Calculated properties

compound & case & method & remark & C_Q (e²qQ/h) of ¹⁷O [MHz] & electric-field-gradient (EFG) asymmetry η \\
\hline
low-density non-crystalline InGaZnO$_{4}$ (mass density 5.24 g/cm³) & O atom (bonded to 2 In and 1 Zn; 3.53 Å from the defect) at an O vacancy holding one H (charge -1; as H on metal; the missing O was bonded to 1 In, 1 Ga and 1 Zn; nearest metals Zn at 1.6 Å, Ga at 2.1 Å, In at 2.7 Å, In at 3.6 Å and In at 3.7 Å) & DFT (r2SCAN) & such values missed their lab check; a learned potential made the glass; metals trap two of the electrons, and in HSE06 such forms are almost never as stable as charge +1; includes a lasting rearrangement of the glass & 4.66 & 0.88 \\